(0001) surface of α-quartz SiO2 with 9.7 geminal silanols per nm², after 9.7 OH/nm² have been substituted by Cl, one impact of a neutral 25 eV Ar atom, incident along the normal, on a line that passes 1.93 Å from Cl 0.7 Å above the top and 0.54 Å from O 1.4 Å below the top, slab at 0 K | PBEsol on r2SCAN geometries (remark: not checked against measurements; a longer run might end differently; one trajectory, not a mean; too near zero to tell its sign) | ΔE_lasting = E(relaxed slab with Ar) + E(whatever left it, at rest) − E(untouched slab) − E(free Ar) 0.00 eV
(100)-oriented Si slab with a 2×1 reconstruction and every dimer atom singly terminated by F, one impact of a neutral 75 eV Ar atom, incident along the normal, aimed at a point 0.1 Å from the highest atom, which is F, on a line that passes 0.11 Å from F 1.5 Å above the top and 0.60 Å from Si at the top, slab at 0 K | r2SCAN+rVV10 on r2SCAN geometries (remark: not checked against measurements; an atom ended towards the impact's periodic image; the slab is thin for this impact; not converged with the k-mesh; one trajectory, not a mean) | energy of the relaxed post-impact slab and all outgoing species at rest, relative to the initial slab plus the isolated projectile 17.34 eV